Computed values

transition-state theory on rev-vdW-DF2//r²SCAN+rVV10 run on bare Ru(0001), reaction [C11H26NSi]* + HfCp(NMe2)3 → NMe2* + [C11H26NSi]Hf(C5H5)(NMe2)2* (HfCp(NMe2)3 = (cyclopentadienyl)tris(dimethylamido)hafnium) at a full inhibitor layer of (dimethylamino)dimethyl(octyl)silane (bound by SiMe2(nOct)(NMe2) → SiC12H28N* + ½ H2; 1.9 per nm²), less one molecule per cell,, 1.57 nm² cell, gas at 10 Pa (remark: not checked against measurements; from a constrained structure, not a true saddle; the final products' energy is unknown; the reference layer relaxed to a lower form; with estimated vibrations) finished: log10 of the net rate per site in s⁻¹, ignoring competing reactions (150 °C) = -31.3, log10 of the net rate per site in s⁻¹, ignoring competing reactions (250 °C) = -26.6, log10 of the net rate per site in s⁻¹, ignoring competing reactions (350 °C) = -23.4
ωB97M-V//r²SCAN+rVV10 run on a-HfO2 with a surface OH coverage of 6.7 per nm², reaction O-H* + LaCp3 → O-La(C5H5)2* + CpH (LaCp3 = tris(cyclopentadienyl)lanthanum), A = 1.19 nm² per cell (remark: r2SCAN+rVV10 missed its lab check on barriers; one patch of a glass that a learned potential made) finished: activation barrier (from the adsorbed state) = 0.62 eV, transition-state energy (relative to the separated reactants) = -1.13 eV
rev-vdW-DF2//r²SCAN+rVV10 run on bare TiN(100), reaction Ir(acac)3 → IrC5H7O2* + C5H7O2* + C5H7O2* (in which further bonds part too; Ir(acac)3 = tris(acetylacetonato)iridium), 1.78 nm² cell (remark: r2SCAN+rVV10 missed its lab check on barriers; a structure isn't fully relaxed; the adsorbed molecule has a nearly broken bond) finished: activation barrier (from the adsorbed state) = 0.15 eV
transition-state theory on r²SCAN+rVV10 run on amorphous SiO2 with Si-bound CH3 groups at an areal density of 4.1 nm⁻², bis(cyclopentadienyl)ruthenium adsorbed, 1.45 nm² supercell, gas pressure 10 Pa (remark: not checked against measurements; one patch of a glass that a learned potential made; the slab may have a lower form) finished: log10 of the equilibrium fractional coverage by the intact molecule, ignoring reactions (250 °C) = -7.9